According to PET-OMat-S (machine-learned potential), Hf3In2 in R-3m has a mean atomic volume of 22 Å³ per atom.
According to r2SCAN, BaPbSn2O6 in Amm2 (+1% biaxial strain in the (001) plane) has an E(ε) − E(0) of 2.178 meV atom⁻¹ and an avg. in-plane stress (+ = tension) of 2.634 GPa.
According to HSE06, BaAgLiSe2 in Cmme has an electron band mass of 0.21 mₑ.
At the PBEsol level, HfWSi2C4 in P3m1 (P3m1 order with 20% unlike pairs) shows a N(E) within ~0.4 eV of E_F of 0.361 states/eV per atom.
According to rev-vdW-DF2, SnPtS3Te in P3m1 has a N(E) within ~0.2 eV of E_F of 0.368 states/eV per atom.
At the r2SCAN level, Bi2Al3P3S3 in Pmm2 (on the lattice of In2Al3P3S3) shows a N(E) within ~0.4 eV of E_F of 0.153 states/eV per atom.
According to HSE06, InZnSb in R3m (remark: doubtful: it includes the strain energy of another functional's geometry) has a heat of formation of 0.1 eV atom⁻¹.
At the WC level, TaPdAg in I4mm shows a computed band gap of 0.0 eV.
At the PBEsol level, MnFePtNi9 in P4mm (-2.4% biaxial strain in the (001) plane) shows a magnetic moment per atom of 0.9 μB per atom.
At the PBEsol level, Bi2CF2 in P-3m1 shows a heat of formation of -0.6 eV atom⁻¹.
According to BEEF-vdW, PtCu3Al6 in P3m1 (-1.2% biaxial strain in the (0001) plane) has a mean atomic volume of 15 Å³ per atom.
At the PBEsol level, Y2Pt4ZnIn3 in P-4m2 shows a heat of formation of -0.7 eV atom⁻¹.